- otherwise clean Si(001)-2x1 strained in plane by −1.5%, reaction PH2* → PH* + H* (decomposition of an adsorbed fragment; the group's H moves to a surface Si atom that is two bonds from its site, and its P atom bonds to a surface Si atom that is two bonds from its site) at the two atoms of one dimer (Si-PH2 and Si-H), 2.29 nm² slab cell: transition-state theory on rev-vdW-DF2//r²SCAN+rVV10 (remark: r2SCAN+rVV10 missed its lab check on barriers; a bare dimer is flat rather than buckled in some state) base-10 logarithm of the barrier-crossing rate constant in s⁻¹ at 400 °C 5.9, base-10 logarithm of the barrier-crossing rate constant in s⁻¹ at 600 °C 7.4, base-10 logarithm of the barrier-crossing rate constant in s⁻¹ at 800 °C 8.4, base-10 logarithm of the barrier-crossing rate constant in s⁻¹ at 1000 °C 9.1